Simulation summary

| formula | space group | system | method | result |
|---|---|---|---|---|
| orthorhombic Ba$_{2}$Tb$_{2}$Cr$_{4}$O$_{11}$ | #65 | - | PBE+U | a 7.946 Å; b-axis length 15.47 Å; c lattice constant 3.913 Å |
| monoclinic Pt$_{4}$Ni$_{4}$Pd$_{3}$Si$_{5}$ | #6 | +0.75% shear, axes [010] and [001] | r2SCAN | computed band gap E$_{g}$ 0.0 eV |
| rhombohedral Y$_{3}$Sc$_{4}$N$_{7}$ | #166 | R$\bar{3}$m ordering, 14% unlike pairs | r2SCAN | density ρ 5.059 g/cc; nearest-neighbor distance averaged over all atoms 2.331 Å; a 3.306 Å; c lattice constant 56.66 Å |
| In6GaAlN8 | P3m1 | - | MACE-MPA-0 (machine-learned potential) | bulk modulus B 129 GPa |